At the r2SCAN level, zinc orthovanadate [C2/c] shows a total (electronic + ionic) dielectric constant of 11.1.
According to r2SCAN, Hf$_{2}$Zn [I4/mmm] has a median phonon energy weighted by contribution to the resistivity at 77 K of 11 meV.
At the r²SCAN+rVV10 level, TiSe$_{5}$ [Cmcm] (at T = 600 K) (remark: metallic, and in good metals electrons carry most of the heat; the lattice part leaves out scattering by electrons, so may be too high) shows a phonon thermal conductivity along the a axis of 3.5 W/mK, a b-axis lattice thermal conductivity of 0.43 W/mK and a lattice thermal conductivity along the c axis of 1.5 W/mK.
At the r²SCAN+rVV10 level, FeVSe$_{2}$ [P$\bar{4}$m2] (at T = 300 K) shows an upper cut-off frequency enclosing 50% of the integrated spectral thermal conductivity κ(ω) for 100 nm grains of 62 1/cm and an upper cut-off frequency enclosing 90% of the integrated spectral thermal conductivity κ(ω) for 100 nm grains of 152 1/cm.
At the r2SCAN level, PbFCl-type HoSF shows a max. phonon frequency of 435 1/cm, a maximum longitudinal phonon frequency at the Gamma point of 431 1/cm, a phonon band center of 222 1/cm, a Debye temperature from the first moment of the phonon density of states of 427 K, a width of the largest phonon bandgap of 8 1/cm and a zero-point energy correction of 41.4 meV atom⁻¹.
At the r²SCAN and HSE06 level, Gd$_{2}$B$_{4}$O$_{9}$ [P$\bar{1}$] shows a high-frequency dielectric constant of 3.36, an ε$_{0}$ − ε$_{∞}$ of 7.87, a RI of 1.83, an optical birefringence of 0.040, a reflectance R (hν < E$_{g}$) of 0.086 and an electronic polarizability α$_{e}$ of 14.9 Å³ per formula unit.
According to r2SCAN, kyawthuite (bismuth antimonate) (at T = 300 K) has a median free path of the heat carriers of 30 nm, a median v$_{g}$ of heat-carrying phonons of 2.3 km s⁻¹ and a median heat-carrier lifetime of 15 ps.
At the HSE06 + SOC level, hole carriers in MgZnPtO$_{4}$ [Imma] shows a Seebeck coefficient at 300 K and a carrier concentration of 1e+18 cm⁻³ of 578 μV K⁻¹, a Seebeck coefficient at 300 K and a carrier concentration of 1e+19 cm⁻³ of 380 μV K⁻¹, a Seebeck coefficient at 300 K and a carrier concentration of 1e+20 cm⁻³ of 192 μV K⁻¹ and a Seebeck coefficient at 300 K and a carrier concentration of 1e+21 cm⁻³ of 60 μV K⁻¹.